Computed values

We ran transition-state theory on r2SCAN+rVV10 on the reaction In-O + H2 → In-H + H-O of one molecule with one In-O bond in InGaZnO4 in non-crystalline form (typical site, 2.18 Å In–O bond between the attacked In (bonded to 5 O) and the leaving O (bonded to 1 Ga, 1 Zn and 1 In, at 114° and 126° to the bond)) (remark: not checked against measurements; a learned potential made the glass; reducing the cations instead may be far more favourable; no tunnelling or back reaction) and found that its log10 of the attempt frequency in s⁻¹ at 25 °C, including the zero-point energy factor is 14.6, its log10 of the attempt frequency in s⁻¹ at 400 °C, including the zero-point energy factor is 13.7 and its log10 of the attempt frequency in s⁻¹ at 900 °C, including the zero-point energy factor is 13.4.
We ran r2SCAN+rVV10//rev-vdW-DF2 on the reaction CHCC* → CH* + C2* on Al/Cu-terminated η2-CuAl(001) (axes b < c < a) (remark: the same calculation in rev-vdW-DF2 missed its lab check; the surface itself rearranges; a much lower path may exist) and found that its activation energy from the adsorbed reactant is 1.98 eV.
When the aqueous cleavage of the Zr-N bond of ZrF3-NH2 (a cluster model of the oxidised surface of a nitride of Zr) by H2O2 (keeping its O-O bond) (3 further explicit waters, etchant at 1 mol/L, a path on which the metal first binds the new group) is calculated with r2SCAN-D4/SMD//B3LYP-D4 (remark: this method missed its lab check; includes the metal's uptake of water; the metal may hold too few waters), the relative Gibbs energy of the post-reaction complex (25 °C, separated reactants as zero) is -180.1 kJ/mol.
We ran r2SCAN-D4/SMD//B3LYP-D4 on aqueous-phase scission of the silicon–oxygen bond in Si(OH)2F-OSi(OH)3 (a molecular model for SiO2) by the HF2⁻ ion (6 additional explicit water molecules, 1 M etchant, associative mechanism) (remark: this method missed its lab check) and found that its Δ‡G at 25 °C (greatest increase from the reactants or any preceding local minimum) is 43.1 kJ/mol and its log₁₀(k_TST/s⁻¹) per bond (25 °C, [etchant] = 1 M) is 5.2.
When the band of the Hf-O stretch of OH bonded to Hf (mixed with the bend of OH bonded to Hf; the 3rd highest in wavenumber of 3 such; 2 modes per cell) at the reacting site before the step Hf-O-H* + TiCl4 → Hf-O-TiCl3* + HCl (earlier: HfCl4 binds at O-H and loses Cl as HCl, then H2O replaces the grafted group's Cl with OH, releasing HCl (three times)) on α-cristobalite SiO2(101) with 4.9 single silanols per nm² (1.6 nm² cell) is calculated with r2SCAN+rVV10 (remark: such values missed their lab check in r2SCAN+rVV10), the intensity-weighted harmonic frequency ΣI_iω_i/ΣI_i is 546 cm-1 and the harmonic frequency of the deuterated isotopologue (D replacing H) is 495 cm-1.
When a missing Ge atom close to the Al2O3/Ge(001) heterointerface (3.3 Å into the Ge from interface 1, upper (001) face of Ge against Al2O3, site bonded to 4 Ge, EF at the Ge VBM, vs. Ge) is calculated with HISS (remark: one site in one model; includes a wider rearrangement of the stack; its rebonding leaves an atom further out short of a bond; not converged with the cell's size; not checked against measurements), the defect formation energy in charge state 0 is 2.29 eV.
When the TiN/Al0.67Sc0.33N/TiN stack in short circuit ((0001)-oriented wurtzite film, Ti-terminated (111) electrodes) (8 cation planes thick, ordered alloy with zigzag chains of the rarer cation, rock-salt TiN strained to fit the film, single domain, with 1/3 F added for each outermost cation at its top interface) is calculated with TASK on r2SCAN+rVV10 geometries (remark: not checked against measurements; the electrode is strained by up to 5.6%; an interface reacted; a band edge is near the Fermi level in r2SCAN+rVV10, so carriers may spill into the film), the interface-averaged electron Schottky barrier in the up-polarized state minus that in the down-polarized state is -0.15 eV.
When Ga-site W in corundum-type Ga2O3 (charge state +3, free-carrier scattering neglected, defect concentration 1 × 10²⁰ cm⁻³, directionally averaged) is calculated with HSE06 (partly with r2SCAN force constants) + T-matrix and Boltzmann transport (remark: the same calculation in r2SCAN missed its lab check on dopants that give free carriers; the defect's scattering is probably a little low), the κ_lat at 300 K with boundary scattering (L = 20 nm) is 4.81 W/(m·K), the κ_lat at 300 K with boundary scattering (L = 100 nm) is 6.75 W/(m·K) and the κ_lat at 300 K with boundary scattering (L = 1000 nm) is 9.43 W/(m·K).